DFT results

Q: What does r²SCAN give for Ba2Mg4In3Al [P-4m2]?
A: The mean Bader charge on barium atoms is 1.20 e, the mean Bader charge on magnesium atoms is 1.26 e, the mean Bader charge on indium atoms is -2.04 e and the mean Bader charge on aluminum atoms is -1.30 e.

Q: What does r²SCAN give for V$_3$CrMn$_4$ [P4/mmm]?
A: The mean Bader charge on vanadium atoms is 0.56 e, the mean Bader charge on chromium atoms is 0.19 e and the mean Bader charge on manganese atoms is -0.47 e.